orthorhombic CePt₃Y₂ in Cmcm, No. 63 was studied in DFT-r2SCAN (remark: the magnetic order is undecided), where its maximum local magnetic moment equals 0.80 μB, its spontaneous magnetization equals 0.00 T, its Fermi-level spin polarization magnitude equals 0.0 % and its FM stabilisation energy against the most favourable competing order equals -1 meV per magnetic atom.
Within r2SCAN+U, CsKMn3Al2O9 in Cmcm (remark: the magnetic order is undecided) is found to have a maximum local magnetic moment of 3.32 μB, a spontaneous magnetization of 0.00 T and a FM stabilisation energy against the most favourable competing order of -10.8 meV per magnetic atom.